At the PBEsol level, the (111) surface of L12 PtNi3 [Pm-3m] (4.2 Å film) shows a D(E) averaged from about 0.2 eV below to about 0.2 eV above E_F of 1.747 states/eV per atom, a spin polarization near the Fermi level of -77.93 % and a largest atomic spin magnetic moment of 0.753 μ_B.